compound; space group; case; method; result
Mg11Ba6F34; P-1; T = 600 K; r²SCAN; "frequency at which the normalised accumulated lattice thermal conductivity reaches 50% 40 cm-1; frequency at which the normalised accumulated lattice thermal conductivity reaches 90% 246 cm-1"
Ni2SrGe2; I4/mmm; -; r²SCAN; "square root of the c-axis mean-square displacement (MSD) of Sr at 298 K 0.090 Å; root mean square atomic displacement (Sr, ⊥ c, 298 K) 0.100 Å; square root of the c-axis mean-square displacement (MSD) of Ni at 298 K 0.097 Å; root mean square atomic displacement (Ni, ⊥ c, 298 K) 0.144 Å; square root of the c-axis mean-square displacement (MSD) of Ge at 298 K 0.141 Å; root mean square atomic displacement (Ge, ⊥ c, 298 K) 0.112 Å"